First-principles data

| compound | symmetry | system | method | remark | surface energy [J/m2] |
|---|---|---|---|---|---|
| F3 Mg1 N1 Zn2 | P4/mmm | (112) surface plane | r²SCAN | - | 0.6 |
| IrPtP4 | Pbca | (100) surface | r²SCAN | - | 1.6 |
| Ho₄Sb₃ (holmium antimonide) | I4/mmm | (112) surface plane | PBEsol | - | 0.8 |
| Pt₂B (platinum boride) | P6₃/mmc | (20-21) surface plane | r²SCAN | - | 1.3 |
| B2 F7 N1 O1 | P1 | (210) surface plane | r2SCAN+rVV10 | - | 0.2 |
| Mg3NiO4 | P4/mmm | (001) surface | r2SCAN+U | - | 1.1 |
| Fe2Pd | Immm | (011) surface | r²SCAN | - | 1.8 |
| CsHgBr3 | Pm-3m | (221) surface | r2SCAN+rVV10 | perhaps lowered by a distortion | 0.2 |
| B1 C1 Cu1 F4 N2 O1 | Cm | (11-1) surface plane | r2SCAN+U+rVV10 | - | 0.1 |
| intermetallic Ti₂W₃Re₂Os | R-3m | (11-26) surface plane | r²SCAN | - | 3.7 |
| ScOsGe (scandium osmium germanide) | P-62m | (20-21) surface plane | PBEsol | - | 2.1 |
| intermetallic OsBe | P-6m2 | (11-20) surface plane | r²SCAN | perhaps lowered by a distortion | 2.4 |